DFT results

* ordered Mg<sub>0.5</sub>Zn<sub>0.5</sub>Se (No. 33), Al<sub>Zn</sub> defect, in the growth that favours it most: r²SCAN+rVV10 with HSE06 band edges defect formation energy at mid-gap -0.33 eV
* Zn2TiO4 (P4322), (110) surface, ending in half a plane of Zn over O, from the bulk band edges: DFT (r2SCAN) VBM depth below vacuum 6.47 eV
* Sr<sub>2</sub>Bi<sub>2</sub>O<sub>2</sub>Se<sub>3</sub>(010) slab (No. 12), outermost layer Se (out of Sr<sub>2</sub>Bi<sub>2</sub>O<sub>2</sub>Se<sub>3</sub>), subsurface Sr<sub>2</sub>Bi<sub>2</sub>O<sub>2</sub>Se<sub>2</sub> (out of Sr<sub>2</sub>Bi<sub>2</sub>O<sub>2</sub>Se<sub>3</sub>) and Sr<sub>2</sub>Bi<sub>2</sub>O<sub>2</sub>Se<sub>3</sub>, from the bulk band edges: hybrid DFT (HSE06) VBM depth below vacuum 5.28 eV
* NiBi (Cmcm), (110) surface, ending in Bi over Ni: DFT (r2SCAN) Bi surface-atom displacement along the outward normal, referenced to the slab center -0.04 Å